First-principles data

LDA run on Zn3CdS2Te2 (No. 115) (remark: doubtful) finished: harmonic mean of the directional hole effective masses = 0.169 m_0
r2SCAN run on rocksalt vanadium nitride finished: electronic density of states near the Fermi level (within about 0.2 eV) = 0.806 states/eV per atom, ⟨vF⟩ = 4.421 10⁵ m/s
PBEsol run on Al4P3As (R3m) finished: effective mass of electrons = 0.32 m_0
LDA run on ZnCdSeTe (P3m1) finished: C33 = 102.0 GPa, C44 = 16.43 GPa, polycrystalline Poisson's ratio ν (Hill average) = 0.336, polycrystalline longitudinal elastic wave velocity vl = 3.770 km s⁻¹, transverse acoustic velocity vT in polycrystalline form = 1.873 km s⁻¹, θD from the mean sound velocity = 207.6 K